compound & space group & functional & electronic part of the relative permittivity (εel) & expt. \\
\hline
weissbergite (TlSbS2) & P-1 & revPBE & 5.31 & electronic permittivity 10.732 (300 K, refractive index dispersion) \\